compound & symmetry & case & functional & remark & result \\
\hline
Nb & Im$\bar{3}$m & randomly distributed N interstitials, 6.0 per 100 lattice sites & PBEsol & - & shortest distance from N to the nearest N 2.96 Å; shortest distance from N to the nearest Nb 1.99 Å; shortest distance from Nb to the nearest Nb 2.63 Å \\
HfO$_4$Zr & Pc & Rh$_\text{Hf}$, polar orthorhombic phase, Hf and Zr in alternate (001) planes, charge +1, spin 1, about C1 symmetry, nucleus: Rh with 6 O at 1.80 to 2.07 Å, part of the defect and with the most spin & r2SCAN on HSE06 geometries & - & net spin on the atom (in its Voronoi cell) 1.055 electrons \\
ligand-exchange pathway from CrO$_2$Cl$_2$ + SiH(CH$_3$)$_3$ to CrH(O)$_2$Cl + SiCl(CH$_3$)$_3$ in the gas phase & - & - & r2SCAN-D4//ωB97X-D3(BJ) & not checked against measurements; a species has a lower, rearranged form & reaction enthalpy at 298 K -6.5 kJ/mol \\
dissociation of adsorbed Ti(CH$_3$)Cl$_3$ into adsorbed Ti(CH$_3$)Cl$_2$ and Cl on the Si-terminated C54-TiSi$_2$(111) surface precovered with 8.8 CH$_3$/nm² & - & 1.36 nm² cell & r2SCAN+rVV10//rev-vdW-DF2 & the same calculation in rev-vdW-DF2 missed its lab check on clean surfaces' barriers; the surface itself rearranges; an adsorbed state may be short-lived; it may split as it lands; the barrier may be too high, as the path starts above the reactants' lowest state; the layer rearranges into a higher form than its reference, and a lower one may exist; may include a further rebuilding of the surface & activation barrier from the adsorbed reactant 2.00 eV \\